First-principles data

[DFT-LDA] rock-salt NaBr (space group Fm-3m), -0.5% biaxial strain in the (110) plane: hole effective mass (harmonic mean over directions) = 0.916 m₀, strain energy = 0.194 meV per atom, average in-plane stress (tensile positive) = -0.254 GPa
[GLLB-SC] rhombohedral ZrSiC2 (space group R3m): hole effective mass (harmonic mean over directions) = 1.022 m₀
[DFT-LDA] cubic TiCoAs (space group F-43m), on the lattice of TiCoSb (remark: doubtful): hole effective mass (harmonic mean over directions) = 0.685 m₀
[DFT (PBE)] rocksalt table salt (space group Fm-3m): hole effective mass (harmonic mean over directions) = 1.367 m₀, isotropic shear modulus μ (Hill approximation) = 14.19 GPa, E_VRH = 35.47 GPa, elastic stiffness c11 = 47.22 GPa, elastic stiffness c12 = 11.82 GPa, elastic stiffness c44 = 12.23 GPa; vs experiment: shear modulus 14.5 GPa (rocksalt), Young's modulus 40 GPa (polycrystal, hot forged), C11 48.7 GPa (cubic, single crystal, 298 K), C12 12.9 GPa (rock salt, single crystal, bending and torsion), C44 12.6 GPa (rock-salt, single crystal, 293 K)
[LDA (VWN)] cubic barium difluoride, at 5 GPa (remark: doubtful): hole effective mass (harmonic mean over directions) = 3.054 m₀
[DFT (PBE)] ScAlN2 (space group R3m), +1% uniaxial strain along [1-100], other dimensions held (remark: doubtful): hole effective mass (harmonic mean over directions) = 2.213 m₀
[revPBE+D3(BJ)] ZnO (space group F-43m), at 9 GPa: hole effective mass (harmonic mean over directions) = 0.443 m₀; vs experiment: ZnO (wurtzite, P63mc) at ambient pressure: hole mass 0.59 m_e (single value)
[MS2] LiScS2 (space group R-3m), at 4 GPa: hole effective mass (harmonic mean over directions) = 0.688 m₀
[DFT-LDA] CdCl2-type cadmium(II) bromide, +1.5% uniaxial strain along [11-20] (remark: doubtful): hole effective mass (harmonic mean over directions) = 1.060 m₀
[DFT (PBEsol)] rocksalt magnesium selenide (space group Fm-3m): hole effective mass (harmonic mean over directions) = 0.343 m₀, isotropic shear modulus μ (Hill approximation) = 44.56 GPa, E_VRH = 109.0 GPa, elastic stiffness c11 = 127.9 GPa, elastic stiffness c12 = 34.34 GPa
[DFT-LDA] wurtzite zinc telluride (space group P63mc), at 1.5 GPa: hole effective mass (harmonic mean over directions) = 0.237 m₀; vs experiment: ZnTe (zinc blende, F-43m) at ambient pressure: hole mass 0.6 m_e (single value)
[DFT (PBEsol)] rhombohedral GaAlN2 (space group R3m): hole effective mass (harmonic mean over directions) = 0.499 m₀, isotropic shear modulus μ (Hill approximation) = 111.2 GPa, E_VRH = 280.4 GPa, elastic stiffness c11 = 381.4 GPa, elastic stiffness c12 = 120.2 GPa
[DFT-LDA] rhombohedral GeC (germanium carbide) (space group R-3m), +1% uniaxial strain along [1-100]: hole effective mass (harmonic mean over directions) = 0.315 m₀
[RPBE] tetragonal Cd2SSe (space group P-4m2): hole effective mass (harmonic mean over directions) = 0.255 m₀
[WC] tetragonal AlInSb2 (space group P-4m2): hole effective mass (harmonic mean over directions) = 0.075 m₀
[DFT (PBE)] rhombohedral BeZnSe2 (space group R3m), +1.5% biaxial strain in the (0001) plane: hole effective mass (harmonic mean over directions) = 0.344 m₀
[GLLB-SC] nitratine (nitrate of soda) (remark: doubtful): hole effective mass (harmonic mean over directions) = 9.326 m₀
[DFT (PBE)] cubic trilithium bismuthide: hole effective mass (harmonic mean over directions) = 0.216 m₀
[DFT (PBEsol)] Ca4SO3 (space group Pm-3m): hole effective mass (harmonic mean over directions) = 0.678 m₀, isotropic shear modulus μ (Hill approximation) = 63.04 GPa, E_VRH = 153.1 GPa, Γ-point frequency of the computational cell's topmost phonon branch = 451.2 1/cm, νH = 0.214, speed of sound (longitudinal, polycrystalline) = 7.501 km s⁻¹
[DFT-LDA] orthorhombic Si2N2O (disilicon dinitride oxide) (space group Cmc21), at 12 GPa: hole effective mass (harmonic mean over directions) = 1.320 m₀
[DFT-LDA] GaAl3Sb2As2 (space group P-4m2): hole effective mass (harmonic mean over directions) = 0.144 m₀
[DFT (PBEsol)] cubic Ba4Se3S (space group Pm-3m): hole effective mass (harmonic mean over directions) = 0.462 m₀, isotropic shear modulus μ (Hill approximation) = 23.56 GPa, E_VRH = 59.50 GPa, Γ-point frequency of the computational cell's topmost phonon branch = 133.2 1/cm, formation energy referenced to the Fm-3m phases of BaS and BaSe = 8.966 meV per atom, νH = 0.263
[SCAN] trigonal GeSi3 (space group P3m1), -0.5% uniaxial strain along [0001]: hole effective mass (harmonic mean over directions) = 0.218 m₀, strain energy = 0.354 meV per atom, longitudinal stress in uniaxial tension (+) or compression (−) = -1.054 GPa
[MS2] SrMg2N2 (space group P-3m1), on the lattice of CaMg2N2: hole effective mass (harmonic mean over directions) = 0.502 m₀